DFT results

Calculations on an O atom (neighbours Ga at 1.81 Å (which has 4 O), Ga at 1.82 Å (3 O), Zn at 2.00 Å (5 O); 3.13 Å from the defect) at an O vacancy (charge +1; the missing O was bonded to 2 Ga and 1 Zn; nearest metals Ga at 1.9 Å, Zn at 2.2 Å, Ga at 2.9 Å, Ga at 3.0 Å and Ga at 3.6 Å) in Ga-Zn-O in the amorphous phase (Ga:Zn at. ratio 1:1) with HSE06 on r²SCAN geometries (remark: not checked against measurements; a learned potential made the glass; this form is never the stable one in HSE06) yield an isotropic ¹⁷O hyperfine coupling of -37.0 MHz, a principal ¹⁷O hyperfine value (smallest in size) of -19.4 MHz, a principal ¹⁷O hyperfine value (middle in size) of -19.9 MHz and a principal ¹⁷O hyperfine value (largest in size) of -71.8 MHz.
Calculations on an O atom (neighbours Ga at 1.96 Å (which has 3 O), Ga at 2.00 Å (5 O), Zn at 2.04 Å (4 O), In at 2.30 Å (5 O); 2.87 Å from the defect) at an O vacancy (charge +1; the missing O was bonded to 1 In, 2 Ga and 1 Zn; nearest metals Ga at 2.0 Å, In at 2.4 Å, Ga at 2.5 Å, Ga at 2.8 Å and Zn at 2.9 Å) in InGaZnO₄ in the amorphous phase with LAK on r²SCAN geometries (remark: not checked against measurements; a learned potential made the glass; it may ionize in a larger cell; this form is never the stable one in HSE06) yield an isotropic ¹⁷O hyperfine coupling of -96.0 MHz, a principal ¹⁷O hyperfine value (smallest in size) of -87.0 MHz, a principal ¹⁷O hyperfine value (middle in size) of -87.0 MHz and a principal ¹⁷O hyperfine value (largest in size) of -115 MHz.
Calculations on an O atom (neighbours Ga at 2.02 Å (which has 5 O), Zn at 2.05 Å (4 O), In at 2.14 Å (6 O), Zn at 2.15 Å (5 O); 2.64 Å from the defect) at interstitial H (charge 0; as H on metal; nearest metals Zn at 1.8 Å, Ga at 2.2 Å, In at 3.2 Å, In at 3.3 Å and Ga at 3.3 Å) in non-crystalline In–Ga–Zn oxide with [In]:[Ga]:[Zn] = 1:2:1 with LAK on r²SCAN geometries (remark: a learned potential made the glass; the structure isn't a minimum in HSE06; this form is never the stable one in HSE06) yield an isotropic ¹⁷O hyperfine coupling of -17.2 MHz, a principal ¹⁷O hyperfine value (smallest in size) of -6.3 MHz, a principal ¹⁷O hyperfine value (middle in size) of -6.4 MHz and a principal ¹⁷O hyperfine value (largest in size) of -38.9 MHz.
Calculations on an O atom (neighbours Ga at 1.86 Å (which has 3 O), Ga at 1.89 Å (4 O), Ga at 2.05 Å (5 O); 1.7 Å from the defect) at an O vacancy (charge +1; the missing O was bonded to 3 Ga; nearest metals Ga at 1.7 Å, Ga at 1.7 Å, Ga at 1.8 Å, Ga at 3.7 Å and Ga at 3.7 Å) in amorphous Ga2O3 with HSE06 on r²SCAN geometries (remark: not checked against measurements; a learned potential made the glass; this form is never the stable one in HSE06) yield an isotropic ¹⁷O hyperfine coupling of -72.0 MHz, a principal ¹⁷O hyperfine value (smallest in size) of -57.0 MHz, a principal ¹⁷O hyperfine value (middle in size) of -57.0 MHz and a principal ¹⁷O hyperfine value (largest in size) of -102 MHz.
With LAK on r²SCAN geometries, we obtain for an O atom (neighbours Ga at 1.82 Å (which has 4 O), Zn at 1.89 Å (4 O), Zn at 1.92 Å (3 O); 2.69 Å from the defect) at interstitial H (charge 0; as H on metal; nearest metals Zn at 1.6 Å, Zn at 2.1 Å, Zn at 2.8 Å, Zn at 3.2 Å and In at 3.3 Å) in non-crystalline In–Ga–Zn oxide with [In]:[Ga]:[Zn] = 1:1:2 (remark: a learned potential made the glass; the structure isn't a minimum in HSE06; this form is never the stable one in HSE06) an isotropic ¹⁷O hyperfine coupling of -48.0 MHz, a principal ¹⁷O hyperfine value (smallest in size) of -35.5 MHz, a principal ¹⁷O hyperfine value (middle in size) of -35.6 MHz and a principal ¹⁷O hyperfine value (largest in size) of -72.9 MHz.
With HSE06 on r²SCAN geometries, we obtain for an O atom (neighbours Ga at 1.82 Å (which has 4 O), Ga at 1.88 Å (3 O), Zn at 2.18 Å (5 O); 2.97 Å from the defect) at an O vacancy holding one H (charge 0; as H on metal; the missing O was bonded to 3 Ga; nearest metals Ga at 1.5 Å, Ga at 1.8 Å, Ga at 2.1 Å, Ga at 3.2 Å and Ga at 3.7 Å) in Ga-Zn-O in the amorphous phase (Ga:Zn at. ratio 5:1) (remark: not checked against measurements; a learned potential made the glass; this form is never the stable one in HSE06) an isotropic ¹⁷O hyperfine coupling of -59.8 MHz, a principal ¹⁷O hyperfine value (smallest in size) of -49.4 MHz, a principal ¹⁷O hyperfine value (middle in size) of -49.6 MHz and a principal ¹⁷O hyperfine value (largest in size) of -80.5 MHz.
With LAK on r²SCAN geometries, we obtain for an O atom (neighbours Ga at 1.82 Å (which has 4 O), Ga at 2.04 Å (4 O), Ga at 2.05 Å (4 O); 1.6 Å from the defect) at an O vacancy (charge +1; the missing O was bonded to 3 Ga; nearest metals Ga at 1.5 Å, Ga at 1.9 Å, Ga at 2.1 Å, Ga at 3.2 Å and Ga at 3.5 Å) in In-Ga-O in the amorphous phase (In:Ga at. ratio 1:5) (remark: not checked against measurements; a learned potential made the glass; this form is never the stable one in HSE06) an isotropic ¹⁷O hyperfine coupling of -140 MHz, a principal ¹⁷O hyperfine value (smallest in size) of -125 MHz, a principal ¹⁷O hyperfine value (middle in size) of -126 MHz and a principal ¹⁷O hyperfine value (largest in size) of -170 MHz.
Calculations on an O atom (neighbours Ga at 1.87 Å (which has 4 O), Ga at 1.87 Å (4 O), Ga at 2.00 Å (4 O); 4.96 Å from the defect) at an O vacancy holding one H (charge 0; as H on metal; the missing O was bonded to 1 In, 2 Ga and 1 Zn; nearest metals Ga at 1.8 Å, Zn at 2.1 Å, In at 2.3 Å, Ga at 2.5 Å and Ga at 3.5 Å) in non-crystalline In–Ga–Zn oxide with [In]:[Ga]:[Zn] = 1:4:1 with LAK on r²SCAN geometries (remark: not checked against measurements; a learned potential made the glass; it may ionize in a larger cell; this form is never the stable one in HSE06) yield an isotropic ¹⁷O hyperfine coupling of -133 MHz, a principal ¹⁷O hyperfine value (smallest in size) of -126 MHz, a principal ¹⁷O hyperfine value (middle in size) of -127 MHz and a principal ¹⁷O hyperfine value (largest in size) of -147 MHz.